DFT results

1. AlSeCl7 (P1): r2SCAN+D3(BJ) lattice constant a 6.265 Å, lattice constant b 8.150 Å, lattice constant c 9.662 Å, density 2.464 g/cm³, mean distance to the nearest neighbour 2.144 Å
2. Ag2InF5 (Cmcm), -0.5% biaxial strain in the (010) plane: DFT (PBEsol) mean electron mass 0.48 electron masses
3. Sb5Se4 (I4/m): PET-OMAD-S (machine-learned potential) volume 26 Å³ per atom
4. Mg2CuInSe4 (P1), ordered Cm structure with 54% unlike-atom pairs: DFT-LDA (remark: doubtful: it includes the strain energy of another functional's geometry) energy relative to the Cm order with 46% unlike pairs 16.99 meV/atom
5. FeNi2Se4 (C2/m), spins 120° spiral: DFT-LDA density of states within about 0.4 eV of the Fermi level 0.842 states/eV per atom, largest spin moment on one atom 0.144 μB
6. stannite-type Cu2ZnSnSe4, [110], [001] shear strain component = +4.5%: PET-OMat-S (machine-learned potential) energy relative to the unstrained cell 5.059 meV/atom, shear stress 1.500 GPa
7. 1T-NbS2 (P-3m1), -1.5% uniaxial strain along [0001]: HSE06+D3(BJ) density of states within about 0.2 eV of the Fermi level 0.464 states/eV per atom, mean Fermi velocity 6.232 10⁵ m/s
8. W3ZrS7Te (P3m1): rev-vdW-DF2 density of states within about 0.4 eV of the Fermi level 0.164 states/eV per atom
9. Mg2ScPd9 (R-3m): MACE-MPA-0 (machine-learned potential) lowest optical phonon at the zone centre (negative if imaginary) -59.91 cm⁻¹
10. MgNi4Ga3 (R-3m), at 4 GPa: DFT (r2SCAN) computed band gap 0.0 eV
11. C4H12Pb (Pnma): r2SCAN+D3(BJ) volume 10 Å³ per atom
12. Na2SiMoN4 (I-4), +4.5% (001) biaxial strain, out-of-plane dimension fixed: HISS computed smallest direct gap 4.029 eV, hole mass (harmonic mean over directions) 1.689 m_e
13. Ga4N2PAs (P3m1): RPA@r2SCAN energy of formation -0.2 eV per atom
14. Al7PBi2Sb4 (R3m): PET-OMAD-S (machine-learned potential) energy of formation -0.1 eV per atom
15. ordered Hf0.75Ti0.25Fe2 (R3m), biaxial ε∥ = +1.5%, (10-10) plane: mTASK (remark: doubtful) net moment 1.2 μB per atom
16. Ba3SnS4 (P4/mmm): hybrid DFT (HSE06) computed smallest direct gap 1.522 eV